Simulation summary

[DFT-r2SCAN] perovskite rubidium copper trifluoride in I4/mcm: stiffness coefficient c11 = 75.0 GPa, stiffness coefficient c12 = 18.5 GPa, stiffness coefficient c13 = 41.0 GPa, stiffness coefficient c33 = 145 GPa, stiffness coefficient c44 = 33.2 GPa, stiffness coefficient c66 = 19.7 GPa
[DFT-r2SCAN] PdP3O9 in Cc: volume per atom = 12 Å3/atom
[DFT-r2SCAN] Hf2Ni2Pd2InAl in P-4m2: ratio of absorption cross-section to particle volume for a small sphere suspended in water at wavelengths of 400 to 700 nm = 17 μm²/μm³, ratio of absorption cross-section to particle volume for a small sphere suspended in water at wavelengths of 700 to 1350 nm = 7.9 μm²/μm³
[DFT-r2SCAN] Mn6AlSi in P4/mmm (remark: metallic, and in good metals electrons carry most of the heat): Pugh ratio (K/G) = 1.33, longitudinal acoustic velocity = 5.90 km/s, speed of sound (transverse waves) = 3.62 km/s, average speed of sound = 4.00 km/s, Θ_D = 505 K, minimal lattice thermal conductivity (k_min) = 1.3 W/(m K)